DFT results

Compound & Symmetry & Case & Theory & Remark & Result \\
\hline
YHfSb & P4/nmm & - & TM & - & DOS near E$_F$ (about ±0.2 eV) 0.805 states/eV per atom \\
AgY$_4$ (101) surface & #139 & 10.4 Å thin film & DFT-PBEsol & - & DOS near E$_F$ (about ±0.2 eV) 1.485 states/eV per atom \\
Al$_7$Ga$_2$W$_2$ (010) surface & #12 & 4.1 Å thin film & DFT-r2SCAN & - & DOS near E$_F$ (about ±0.2 eV) 0.825 states/eV per atom \\
Ga$_2$Ag$_3$ (0001) surface & #148 & 10.7 Å thin film & HISS & - & DOS near E$_F$ (about ±0.2 eV) 0.231 states/eV per atom \\
CuYP (11-20) surface & #187 & 9.7 Å thin film & DFT (LDA) & - & DOS near E$_F$ (about ±0.2 eV) 0.591 states/eV per atom \\
TlCo$_2$Se$_2$ (101) surface & #139 & 3.6 Å thin film & DFT-r2SCAN & - & DOS near E$_F$ (about ±0.2 eV) 0.244 states/eV per atom \\
Ni$_4$Pt (110) surface & #87 & 4.0 Å thin film & DFT-HSE06 & - & DOS near E$_F$ (about ±0.2 eV) 0.332 states/eV per atom; spin polarization ratio near the Fermi energy -32.49 %; maximum site-projected spin moment 1.046 Bohr magnetons \\
Pd$_3$Se (100) surface & #63 & 11.5 Å thin film & DFT-HSE06 & - & DOS near E$_F$ (about ±0.2 eV) 0.364 states/eV per atom \\
Ag2AuIn & P3m1 & (11-20) surface, 9.0 Å film & DFT-r2SCAN & doubtful & DOS near E$_F$ (about ±0.2 eV) 0.301 states/eV per atom \\
Ag$_2$BaSb$_2$ (110) surface & #129 & 4.8 Å thin film & optB88-vdW & - & DOS near E$_F$ (about ±0.2 eV) 0.473 states/eV per atom \\
ZnAg$_4$Ca$_5$ & #123 & - & DFT-PBEsol & - & DOS near E$_F$ (about ±0.2 eV) 0.726 states/eV per atom; Hill shear modulus 15.97 GPa; Young's modulus (Voigt–Reuss–Hill average) 42.44 GPa; stiffness matrix element C11 52.61 GPa; stiffness matrix element C12 39.03 GPa; stiffness matrix element C13 32.82 GPa \\
W$_3$Nb$_4$ & #8 & - & DFT-HSE06 & - & DOS near E$_F$ (about ±0.2 eV) 0.679 states/eV per atom \\
GaAg$_2$BaGe (100) surface & #129 & 9.1 Å thin film & DFT-r2SCAN & - & DOS near E$_F$ (about ±0.2 eV) 0.596 states/eV per atom \\
PdScP (10-10) surface & #189 & 17.0 Å thin film & DFT-HSE06 & - & DOS near E$_F$ (about ±0.2 eV) 0.239 states/eV per atom \\
CuY$_2$As$_2$ & - & film, in (11-20) orientation,, film thickness ~8 Å, plane indexed on the ordered lattice & DFT (LDA) & - & DOS near E$_F$ (about ±0.2 eV) 0.573 states/eV per atom \\
ordered Si$_{1.5}$Ge$_{0.5}$C (010) surface & #8 & 7.8 Å thin film & DFT-PBEsol & - & DOS near E$_F$ (about ±0.2 eV) 0.209 states/eV per atom \\